DFT results

We ran r²SCAN on orthorhombic La₃Pd₃Zn₈ [Immm, #71] and found that its elastic constant (C11) is 122 GPa, its elastic constant (C12) is 63.5 GPa, its elastic constant (C13) is 67.5 GPa, its elastic constant (C22) is 109 GPa, its elastic constant (C23) is 57.6 GPa and its elastic constant (C33) is 122 GPa.